Ga3NAs2 (Imm2), (100) surface, 3.7 Å film / MACE-MPA-0 (machine-learned potential) / surface formation energy: 0.37 J/m^2
NbVC (P3m1), (11-20) surface, 6.0 Å film / GGA-PBEsol / surface formation energy: 3.42 J/m^2
Ni2CuSn (Ama2), (100) surface, 8.5 Å film / GGA-PBEsol / surface formation energy: 1.42 J/m^2
Ni2GeSi (P21/m), (010) surface, 3.4 Å film / GGA-PBEsol / surface formation energy: 1.72 J/m^2
HfTi2 (C2/m), (100) surface, 10.6 Å film / r²SCAN+D3(BJ)-ATM+SOC (remark: doubtful: it includes the strain energy of another functional's geometry) / surface formation energy: 2.49 J/m^2
InGaO3 (R-3), (0001) surface, 14.1 Å film / LDA (remark: doubtful: it includes the strain energy of another functional's geometry) / surface formation energy: 1.37 J/m^2
Ag3Ge (P-6m2), (11-20) surface, 7.2 Å film / GGA-PBE (remark: doubtful: it includes the strain energy of another functional's geometry) / surface formation energy: 0.86 J/m^2
Al3InAsSb3 (R3m), (11-20) surface, 4.3 Å film / GGA-PBEsol / surface formation energy: 0.72 J/m^2
Ag2GeO3 (Pmmn), (100) surface, 4.6 Å film / GGA-PBE (remark: doubtful: it includes the strain energy of another functional's geometry) / surface formation energy: 0.65 J/m^2
YScAlN3 (C2/m), (100) surface, 14.4 Å film / LDA (remark: doubtful: it includes the strain energy of another functional's geometry) / surface formation energy: 2.53 J/m^2
L10 AuCu (P4/mmm), (110) surface, 6.1 Å film / EAM (force field) / surface formation energy: 1.41 J/m^2
AlPS4 (I-4), (100) surface, 5.5 Å film / r²SCAN (remark: doubtful: it includes the strain energy of another functional's geometry) / surface formation energy: 0.02 J/m^2
body-centered cubic Nb, (110) surface, 11.5 Å film / optB86b-vdW / surface formation energy: 2.42 J/m^2; vs experimental value: Nb (Im-3m): mean surface energy = 2.1 J/m² (high temperature, near melting point)
wolframite-type MgWO4 (P2/c), (001) surface, 10.0 Å film / PET-OMAD-S (machine-learned potential) / surface formation energy: 1.17 J/m^2
LaB6 (Pm-3m), (110) surface, 11.7 Å film / LDA (remark: doubtful: it includes the strain energy of another functional's geometry) / surface formation energy: 3.18 J/m^2
CoCuSi2 (Pmn21), (010) surface, 5.2 Å film / LDA (remark: doubtful: it includes the strain energy of another functional's geometry) / surface formation energy: 2.32 J/m^2